DFT results

compound & symmetry & theory & result \\
\hline
Zr4Cu2C (zirconium copper carbide) & Fd-3m & DFT (r2SCAN) & mean Bader basin volume V_Bader of Zr 16.2 Å³; mean Bader basin volume V_Bader of Cu 19.9 Å³; mean Bader basin volume V_Bader of C 14.4 Å³ \\
intermetallic TiNb3 & P4/mmm & DFT (r2SCAN) & mean Bader basin volume V_Bader of Ti 12.3 Å³; mean Bader basin volume V_Bader of Nb 19.6 Å³ \\
intermetallic TiTaNi14 & P4/mmm & DFT (r2SCAN) & mean Bader basin volume V_Bader of Ti 8.8 Å³; mean Bader basin volume V_Bader of Ta 12.2 Å³; mean Bader basin volume V_Bader of Ni 11.3 Å³ \\
Rh4Si3P & Pm & DFT (r2SCAN) & mean Bader basin volume V_Bader of Rh 16.2 Å³; mean Bader basin volume V_Bader of Si 10.8 Å³; mean Bader basin volume V_Bader of P 13.5 Å³ \\